CuAu-ordered In0.5Ga0.5P [P-4m2, tetragonal]
functional: r2SCAN
volume per atom: 23 A^3/atom

Zr5Ta [P-62m, hexagonal], on the lattice of Ti5Ta
functional: PET-OMat-S (machine-learned potential)
lowest zone-centre optic mode frequency (negative when imaginary): -106.4 1/cm

ordered MgS0.2Te0.8 [Imm2, orthorhombic]
functional: SCAN+rVV10
directionally averaged hole effective mass (harmonic mean): 0.604 m_e

ScAlO3 [Pm-3m, cubic]
functional: PBEsol
CBM effective mass: 0.59 m_e